Ni (Fm-3m), free-standing 0.8 nm thick (111) film, 4 atomic layers, 300 K, current along [1-21]
functional: RPBE on rescaled PBEsol geometries
remark: not checked against measurements
Sharvin conductance per unit width: 14.8 G₀/nm
ballistic Landauer conductance per cross-sectional area G/A: 1.39 ×10¹⁵ S/m²
Sharvin conductance per unit area relative to the bulk value: 0.805
conductivity ratio σ/σ_bulk assuming equal, constant relaxation times: 0.894
relative contribution of the majority spin channel to the total ballistic conductance: 35 %

Pt2Al3 (P-3m1), substrate-free layer, 0.85 nm thick, parallel to the (01-12) plane, 12 atomic layers thick, [01-1-1] transport direction, T = 300 K
functional: RPBE on rescaled r2SCAN geometries
remark: not checked against measurements
Sharvin conductance per unit width: 3.81 G₀/nm
ballistic Landauer conductance per cross-sectional area G/A: 0.344 ×10¹⁵ S/m²
Sharvin conductance per unit area relative to the bulk value: 0.792
conductivity ratio σ/σ_bulk assuming equal, constant relaxation times: 0.413